Simulation summary

Formula, Symmetry, System, Theory, Remark, Result
ZnGaInO4, #10, "Mg–F defect pair (Mg_Zn–F_i), Ga and Zn ordered in rows, charge 0, spin 1/2, about C1 symmetry, nucleus: Zn with 5 O at 1.96 to 2.08 Å, 2.08 Å from the atom with the most spin", PBEsol on HSE06 geometries, "a lower, rearranged state exists; the isotropic part lacks core polarization", isotropic ⁶⁷Zn hyperfine coupling a -16.8 MHz; axial ⁶⁷Zn hyperfine coupling b (A∥ = a + 2b) 2.43 MHz
exit-channel complex of the gas-phase TiI4 + SiCl3 → TiI3 + SiCl3I abstraction, -, multiplicity: doublet, ωB97X-D3(BJ), -, entropy at 298 K and 1 bar relative to the separated reactants -151.2 J/(mol K); total Hirshfeld charge on the first reactant's atoms -0.16 e; net spin population on the first reactant's atoms 0.99